First-principles data

formula, space group, case, theory, remark, "transverse Lorentz-force magnetoresistance Δρ/ρ (mean over three axes, B × MFP = 100 T nm) [%]", "transverse Lorentz-force magnetoresistance Δρ/ρ (mean over three axes, B × MFP = 1000 T nm) [%]", "longitudinal Lorentz-force magnetoresistance Δρ/ρ0 (three-axis mean, B × mean free path = 100 T nm) [%]", "longitudinal Lorentz-force magnetoresistance Δρ/ρ0 (three-axis mean, B × mean free path = 1000 T nm) [%]"
cubic La6Pd13Zn4, Im-3m, cell and coordinates from the r²SCAN meta-GGA, PBEsol + Boltzmann transport with a constant mean free path, not checked against measurements, 2.1, 53, 2.3, 39
PtPb2, I4/mcm, r2SCAN structure, HSE06 + Boltzmann transport with a constant mean free path, not checked against measurements, 2.9, 70, 1.8, 29
orthorhombic AlLaPt, Pnma, "DFT-r2SCAN optimised structure, b0 < a0 < c0", LAK + Boltzmann transport with a constant mean free path, not checked against measurements, 3.6, 88, 1.8, 32
monoclinic Ni2TaTe3, P21/m, "DFT-r2SCAN optimised structure, b0 < a0 < c0", r2SCAN + spin-orbit coupling + Boltzmann transport with a constant mean free path, "not checked against measurements; without dispersion, so weakly bound layers or chains may lie too far apart", 2.7, 74, 2.2, 49
tetragonal Co3Ga16Y4, P4/mmm, cell and coordinates from the r²SCAN meta-GGA, HSE06 + Boltzmann transport with a constant mean free path, not checked against measurements, 2.3, 74, 1.8, 34
Chevrel-phase Mo6Se8Tl, -, cell and coordinates from the r²SCAN meta-GGA, PBEsol + Boltzmann transport with a constant mean free path, not checked against measurements, 1.9, 55, 1.0, 25
tetragonal Nb4O6Sr, P4/mmm, cell and coordinates from the r²SCAN meta-GGA, LAK + Boltzmann transport with a constant mean free path, not checked against measurements, 2.4, 110, 2.0, 34
cubic LiPd2Sn, Fm-3m, cell and coordinates from the r²SCAN meta-GGA, r2SCAN + spin-orbit coupling + Boltzmann transport with a constant mean free path, not checked against measurements; the lattice has imaginary phonons at 295 K in one or more functionals, 0.75, 21, 0.13, 4.4
CsCl-type InLa, Pm-3m, cell and coordinates from the r²SCAN meta-GGA, r2SCAN + spin-orbit coupling + Boltzmann transport with a constant mean free path, not checked against measurements; the lattice has imaginary phonons at 295 K in one or more functionals, 0.56, 27, 0.13, 3.1
hexagonal Nb3Se4, P63/m, cell and coordinates from the r²SCAN meta-GGA, r2SCAN + spin-orbit coupling + Boltzmann transport with a constant mean free path, not checked against measurements, 1.3, 54, 0.72, 26
hexagonal Be2Zr, P6/mmm, cell and coordinates from the r²SCAN meta-GGA, LAK + Boltzmann transport with a constant mean free path, not checked against measurements; the lattice has imaginary phonons at 295 K in one or more functionals, 0.27, 12, 0.10, 4.0
δ-Al3Ni2, P-3m1, cell and coordinates from the r²SCAN meta-GGA, r2SCAN + Boltzmann transport with a constant mean free path, not checked against measurements, 0.69, 20, 0.29, 6.1
YAg2, I4/mmm, r2SCAN structure, PBEsol + Boltzmann transport with a constant mean free path, not checked against measurements, 0.63, 24, 0.31, 14
trigonal Al13Ba7, P-3m1, cell and coordinates from the r²SCAN meta-GGA, HSE06 + Boltzmann transport with a constant mean free path, not checked against measurements, 1.8, 81, 0.47, 6.6
orthorhombic B6Rh8Sr3, Fmmm, r2SCAN-optimized geometry with lattice parameters a < b < c, PBEsol + Boltzmann transport with a constant mean free path, not checked against measurements, 2.1, 61, 0.64, 11
orthorhombic CaPtSn, Pnma, "DFT-r2SCAN optimised structure, b0 < a0 < c0", HSE06 + Boltzmann transport with a constant mean free path, not checked against measurements, 1.7, 36, 0.76, 14
HfNi4As2, P42/mnm, r2SCAN structure, PBEsol + Boltzmann transport with a constant mean free path, not checked against measurements, 1.7, 43, 0.87, 16
CrB-type CaSi, -, "relaxed using the r2SCAN functional, c the shortest axis and b the longest", r2SCAN + Boltzmann transport with a constant mean free path, not checked against measurements, 0.71, 37, 0.26, 9.0
orthorhombic Ge3La2Li2, Cmcm, "r2SCAN-relaxed structure, a < c < b", r2SCAN + Boltzmann transport with a constant mean free path, not checked against measurements, 9.7, 240, 4.3, 42
hexagonal Hg3La, P63/mmc, cell and coordinates from the r²SCAN meta-GGA, r2SCAN + spin-orbit coupling + Boltzmann transport with a constant mean free path, not checked against measurements, 3.1, 76, 1.3, 23
TiOsSi, Ima2, "r2SCAN structure, axes c < a < b", HSE06 + Boltzmann transport with a constant mean free path, not checked against measurements, 1.8, 56, 0.43, 9.1
hexagonal NbS2Sn, P63/mmc, cell and coordinates from the r²SCAN meta-GGA, r2SCAN + spin-orbit coupling + Boltzmann transport with a constant mean free path, not checked against measurements, 1.5, 27, 0.17, 1.4
tetragonal Ga2MgSc2, P4/mbm, cell and coordinates from the r²SCAN meta-GGA, r2SCAN + Boltzmann transport with a constant mean free path, not checked against measurements, 2.1, 44, 1.2, 22
monoclinic OsSi2, C2/m, r2SCAN-optimized geometry with lattice parameters b < c < a, r2SCAN + Boltzmann transport with a constant mean free path, "not checked against measurements; it has a gap, or nearly one, in some functional, so may be no metal", 1.6, 95, 0.52, 11
hexagonal Al3LaPd2, P6/mmm, cell and coordinates from the r²SCAN meta-GGA, PBEsol + Boltzmann transport with a constant mean free path, not checked against measurements, 3.5, 66, 1.4, 20
hexagonal PSb3Zr5, P63/mcm, cell and coordinates from the r²SCAN meta-GGA, r2SCAN + Boltzmann transport with a constant mean free path, not checked against measurements, 3.7, 87, 2.3, 35
Hg, P6/mmm, r2SCAN structure, HSE06 + Boltzmann transport with a constant mean free path, not checked against measurements; the lattice has imaginary phonons at 295 K in one or more functionals, 1.2, 44, 0.29, 6.3
ZrNi2Al5, I4/mmm, r2SCAN structure, LAK + Boltzmann transport with a constant mean free path, not checked against measurements, 1.4, 42, 0.53, 17
orthorhombic Ga3Pd5, Pbam, "relaxed using the r2SCAN functional, c the shortest axis and b the longest", PBEsol + Boltzmann transport with a constant mean free path, not checked against measurements, 2.3, 49, 1.4, 21
SrMgPt, Pnma, "r2SCAN structure, axes b < a < c", PBEsol + Boltzmann transport with a constant mean free path, not checked against measurements, 2.3, 51, 0.86, 12
trigonal Cu4NaS4, P-3m1, cell and coordinates from the r²SCAN meta-GGA, HSE06 + Boltzmann transport with a constant mean free path, not checked against measurements, 0.99, 44, 1.5, 32
1T-HfTe2, P-3m1, cell and coordinates from the r²SCAN meta-GGA, r2SCAN + spin-orbit coupling + Boltzmann transport with a constant mean free path, "not checked against measurements; without dispersion, so weakly bound layers or chains may lie too far apart; it has a gap, or nearly one, in some functional, so may be no metal; the lattice has imaginary phonons at 295 K in one or more functionals", 2.4, 110, 0.75, 16